We ran r2SCAN on La₂RuIr₃Ga₄ (space group P-4m2, No. 115) and found that its CIELAB lightness L* is 80, its CIELAB a* is -2, its CIELAB b* (+ yellow, − blue) is 2 and its C* is 3.

We ran r2SCAN on Ca2Ni2Ge3 (space group Cmcm) and found that its CIELAB lightness L* is 70, its CIELAB a* is 2, its CIELAB b* (+ yellow, − blue) is 0.00 and its C* is 2.

We ran r2SCAN on Sc₅Pd₆Ga (space group Immm, No. 71) and found that its CIELAB lightness L* is 69, its CIELAB a* is 7, its CIELAB b* (+ yellow, − blue) is 14 and its C* is 16.

We ran r2SCAN on CaAu₆Ga (space group P4/mmm, No. 123) and found that its CIELAB lightness L* is 85, its CIELAB a* is 0.00, its CIELAB b* (+ yellow, − blue) is 13 and its C* is 13.

We ran r2SCAN+rVV10 on La₂RhSe (space group Cmcm, No. 63) and found that its CIELAB lightness L* is 71, its CIELAB a* is 1, its CIELAB b* (+ yellow, − blue) is 4 and its C* is 4.

When CeYP2 (space group R-3m) is calculated with r2SCAN, the CIELAB lightness L* is 67, the CIELAB a* is 3, the CIELAB b* (+ yellow, − blue) is 2 and the C* is 3.

When Y3Pt4Ge4 (space group Immm) is calculated with r2SCAN, the CIELAB lightness L* is 75, the CIELAB a* is 0.00, the CIELAB b* (+ yellow, − blue) is 3 and the C* is 3.

When Ni2Pt2SnSi (space group P4mm) is calculated with r2SCAN, the CIELAB lightness L* is 77, the CIELAB a* is 2, the CIELAB b* (+ yellow, − blue) is 6 and the C* is 6.

When YAu₂Ga₃ (space group C2/m, No. 12) is calculated with r2SCAN, the CIELAB lightness L* is 81, the CIELAB a* is 0.00, the CIELAB b* (+ yellow, − blue) is -1 and the C* is 1.

When Y₃Mg₃IrPt₂ (space group P-62m, No. 189) is calculated with r2SCAN, the CIELAB lightness L* is 79, the CIELAB a* is 4, the CIELAB b* (+ yellow, − blue) is 9 and the C* is 10.

We ran r2SCAN on AgAu₅Zn₂ (space group Immm, No. 71) and found that its CIELAB lightness L* is 89, its CIELAB a* is -2, its CIELAB b* (+ yellow, − blue) is 12 and its C* is 12.

When Sc₂Ni₂Pt (space group P4/mbm, No. 127) is calculated with r2SCAN, the CIELAB lightness L* is 81, the CIELAB a* is 1, the CIELAB b* (+ yellow, − blue) is 6 and the C* is 6.

We ran r2SCAN on VMoB (space group Pnma) and found that its CIELAB lightness L* is 79, its CIELAB a* is 1, its CIELAB b* (+ yellow, − blue) is 3 and its C* is 3.

We ran r2SCAN on UNTe (space group P4/nmm, No. 129) and found that its CIELAB lightness L* is 72, its CIELAB a* is -1, its CIELAB b* (+ yellow, − blue) is 4 and its C* is 4.

When Ho₂NiSn₆ (space group Cmmm, No. 65) is calculated with r2SCAN, the CIELAB lightness L* is 80, the CIELAB a* is 2, the CIELAB b* (+ yellow, − blue) is 4 and the C* is 4.

When La2ScIn3 (space group P4/mmm) is calculated with r2SCAN, the CIELAB lightness L* is 80, the CIELAB a* is -1, the CIELAB b* (+ yellow, − blue) is 3 and the C* is 3.

We ran r2SCAN on NbRu6Ga5 (space group Cmmm) and found that its CIELAB lightness L* is 73, its CIELAB a* is -3, its CIELAB b* (+ yellow, − blue) is -5 and its C* is 6.

We ran r2SCAN+rVV10 on CaScBi₂ (space group R-3m, No. 166) and found that its CIELAB lightness L* is 66, its CIELAB a* is 6, its CIELAB b* (+ yellow, − blue) is 7 and its C* is 9.

When Sr2Cu2Au (space group C2/m) is calculated with r2SCAN, the CIELAB lightness L* is 78, the CIELAB a* is 1, the CIELAB b* (+ yellow, − blue) is 4 and the C* is 5.

When TiRh4Al3 (space group P4/mmm) is calculated with r2SCAN, the CIELAB lightness L* is 72, the CIELAB a* is -2, the CIELAB b* (+ yellow, − blue) is -2 and the C* is 3.

When ordered Hf₀.₅Ti₀.₅P (space group P-3m1, No. 164) is calculated with r2SCAN, the CIELAB lightness L* is 75, the CIELAB a* is 4, the CIELAB b* (+ yellow, − blue) is 5 and the C* is 6.

When Ag3Zn4 (space group I4/mmm) is calculated with r2SCAN, the CIELAB lightness L* is 87, the CIELAB a* is 0.00, the CIELAB b* (+ yellow, − blue) is 1 and the C* is 1.

We ran r2SCAN on BaAg₆Si₂ (space group P4/mmm, No. 123) and found that its CIELAB lightness L* is 80, its CIELAB a* is 2, its CIELAB b* (+ yellow, − blue) is -1 and its C* is 2.

We ran r2SCAN on Ba₂AgAu₄Si₃ (space group P-4m2, No. 115) and found that its CIELAB lightness L* is 80, its CIELAB a* is -6, its CIELAB b* (+ yellow, − blue) is 5 and its C* is 8.

When Ca2ScHfAs4 (space group P2/m) is calculated with r2SCAN, the CIELAB lightness L* is 68, the CIELAB a* is -5, the CIELAB b* (+ yellow, − blue) is 9 and the C* is 11.

We ran r2SCAN on CaIrGe (space group P2₁/c, No. 14) and found that its CIELAB lightness L* is 72, its CIELAB a* is 4, its CIELAB b* (+ yellow, − blue) is -1 and its C* is 5.

We ran r2SCAN on Y₃Ta₂N₆ (space group I4/mmm, No. 139) and found that its CIELAB lightness L* is 55, its CIELAB a* is -1, its CIELAB b* (+ yellow, − blue) is -12 and its C* is 12.

We ran r2SCAN on ZrGa2-type TiAl₂ and found that its CIELAB lightness L* is 79, its CIELAB a* is -1, its CIELAB b* (+ yellow, − blue) is 7 and its C* is 8.

When BaSrNi₂P₂ (space group P-3m1, No. 164) is calculated with r2SCAN, the CIELAB lightness L* is 76, the CIELAB a* is -6, the CIELAB b* (+ yellow, − blue) is 26 and the C* is 27.

We ran r2SCAN on TiRh₂Cu (space group Pmmn, No. 59) and found that its CIELAB lightness L* is 81, its CIELAB a* is -5, its CIELAB b* (+ yellow, − blue) is -3 and its C* is 6.

We ran r2SCAN on Y₂Ni₃Ga (space group P6₃/mmc, No. 194) and found that its CIELAB lightness L* is 82, its CIELAB a* is 0.00, its CIELAB b* (+ yellow, − blue) is 5 and its C* is 5.

We ran r2SCAN+rVV10 on NiCo3Te8 (space group R-3m) and found that its CIELAB lightness L* is 75, its CIELAB a* is -2, its CIELAB b* (+ yellow, − blue) is 6 and its C* is 6.